| Formula | Space group | Case | Functional | Remark | Result |
|---|---|---|---|---|---|
| Hf2ZrS3Se3 | R3 | - | PET-OMat-S+D3(BJ) (machine-learned potential) | - | bulk modulus 41 GPa |
| CuAu-ordered CuInS2 | P-4m2 | Fe substituting for Cu, 1 in 8 | hybrid DFT (HSE06) | doubtful: it includes the strain energy of another functional's geometry | substitution energy 0.47 eV |